Computed values

[HSE06 with r²SCAN's spin-orbit shift] CH on MoSTe: computed lower sheet's gap = 1.49 eV, computed upper sheet's gap = 4.32 eV
[HSE06 with r²SCAN's spin-orbit shift] MgAl2S4 on SnS2: computed lower sheet's gap = 2.46 eV, computed upper sheet's gap = 3.02 eV
[HSE06 with r²SCAN's spin-orbit shift] vertical WTeSe/ZrNBr heterostructure of monolayers: computed lower sheet's gap = 2.58 eV, computed upper sheet's gap = 1.49 eV
[HSE06 with r²SCAN's spin-orbit shift] PtS2 on MoSTe: computed lower sheet's gap = 1.49 eV, computed upper sheet's gap = 2.62 eV
[HSE06 with r²SCAN's spin-orbit shift] vertical SnS2/MoxW1−xSe2 (x = 0.75) heterostructure of monolayers: computed lower sheet's gap = 1.78 eV, computed upper sheet's gap = 2.46 eV
[HSE06 with r²SCAN's spin-orbit shift] vertical MoS2/PbI2 heterostructure of monolayers: computed lower sheet's gap = 2.54 eV, computed upper sheet's gap = 2.07 eV
[HSE06 with r²SCAN's spin-orbit shift] vertical WTe2/MoTeS heterostructure of monolayers (remark: unreliable, as it has next to no gap): computed lower sheet's gap = 1.49 eV, computed upper sheet's gap = 1.14 eV
[HSE06 with r²SCAN's spin-orbit shift] vertical SnSe2/MgAl2S4 heterostructure of monolayers: computed lower sheet's gap = 3.02 eV, computed upper sheet's gap = 1.45 eV
[HSE06 with r²SCAN's spin-orbit shift] HfS2 on PbI2: computed lower sheet's gap = 2.54 eV, computed upper sheet's gap = 2.01 eV
[HSE06 with r²SCAN's spin-orbit shift] vertical ZrSSe/PtTe2 heterostructure of monolayers (remark: unreliable, as it has next to no gap): computed lower sheet's gap = 0.646 eV, computed upper sheet's gap = 1.38 eV
[HSE06 with r²SCAN's spin-orbit shift] vertical SrFI/PtSe2 heterostructure of monolayers: computed lower sheet's gap = 1.74 eV, computed upper sheet's gap = 5.42 eV
[HSE06 with r²SCAN's spin-orbit shift] MoTeSe on Mo0.25W0.75S2: computed lower sheet's gap = 2.05 eV, computed upper sheet's gap = 1.59 eV
[HSE06 with r²SCAN's spin-orbit shift] AlOCl on WSi2N4: computed lower sheet's gap = 2.73 eV, computed upper sheet's gap = 7.51 eV
[HSE06 with r²SCAN's spin-orbit shift] vertical GaGeTe/MoO3 heterostructure of monolayers (remark: unreliable, as it has next to no gap): computed lower sheet's gap = 3.04 eV, computed upper sheet's gap = 1.58 eV
[HSE06 with r²SCAN's spin-orbit shift] vertical CF/PtTeS heterostructure of monolayers: computed lower sheet's gap = 1.23 eV, computed upper sheet's gap = 4.91 eV
[HSE06 with r²SCAN's spin-orbit shift] HfSe2 on In2Se3-oct: computed lower sheet's gap = 1.50 eV, computed upper sheet's gap = 1.13 eV